Calculated properties

r²SCAN+rVV10 predicts that the reaction O-H* + O-GeCl3* → (O)2GeCl2* + HCl (later ligand exchange; following O-H* + GeCl4 → O-GeCl3* + HCl; the grafted Ge is bonded to one O of the surface) on non-crystalline SiO$_2$ with 4.1 surface OH per nm² (1.45 nm² supercell) (remark: one patch of a glass that a learned potential made) has a R(H-Cl) in the transition-state geometry, new bond of 1.58 Å, a R(Ge-O) in the transition-state geometry, new bond of 1.85 Å, a d(O–H) at the TS (bond cleaved) of 1.18 Å, a d(Ge–Cl) at the TS (bond cleaved) of 2.65 Å and a lower bound on the imaginary vibrational wavenumber of the transition state of 464 cm^-1.
r²SCAN+rVV10 gives the reaction O-ZrCl3* + H2O → O-ZrCl2(OH)* + HCl (co-reactant's ligand exchange; following O-H* + ZrCl4 → O-ZrCl3* + HCl; the grafted Zr is bonded to one O and one OH of the surface) on non-crystalline HfO$_2$ bearing 6.7 surface OH groups per nm² (cell area 1.19 nm²) (remark: one patch of a glass that a learned potential made; the saddle may be that of another motion) a saddle-point distance R(H···Cl) of the bond formed in the reaction of 1.28 Å, a saddle-point distance R(Zr···O) of the bond formed in the reaction of 1.94 Å, a TS bond length of the scissile O-H bond of 2.74 Å and a TS bond length of the scissile Zr-Cl bond of 3.19 Å.